Compound & Case & Theory & Remark & Result \\
\hline
pristine monoclinic HfO2(001) & O atom (bonded to H and C, and to 2 Hf of the surface; donating an H bond to O) of intact adsorbed EtOH, θ = 0.95 nm⁻² & r²SCAN ΔSCF on r²SCAN+rVV10 geometries & its lab check passed, but had no case like this; the surface is metastable, as it has a lower form; at best metastable, as a reacted form is lower & O 1s BE (vs. E_vac of the adsorbate-free surface, one-point calibration to experiment) 539.36 eV; oxygen 1s core-electron binding energy shift (ΔCEBE) from the same level in the substrate 3.31 eV; initial-state contribution to the substrate-referenced oxygen 1s binding-energy shift 2.23 eV; ΔBE_final(O 1s) vs. substrate peak 1.08 eV \\
reduced-density amorphous InGaZnO4 (ρ = 5.53 g cm⁻³) & O atom (bonded to 1 In and 2 Zn; 2.49 Å from the defect) at interstitial H (charge -1; as H on metal; nearest metals Zn at 1.6 Å, In at 2.0 Å, Zn at 3.2 Å, Zn at 3.3 Å and In at 3.7 Å) & HSE06 on r²SCAN geometries & such values missed their lab check; a learned potential made the glass; usually not the lowest form at this charge & ¹⁷O NMR quadrupolar coupling parameter C_Q 5.75 MHz \\